With r2SCAN, we obtain for an O atom (bonded to 2 In and 1 Zn at 1.89 to 2.12 Å) in a-InGaZnO4 at a low density of 4.75 g/cm³ (defect-free, melt-quenched sample 4) (remark: such values missed their lab check; a learned potential made the glass) a quadrupole coupling C_Q of ¹⁷O of 5.42 MHz and a field-gradient asymmetry η of 0.52.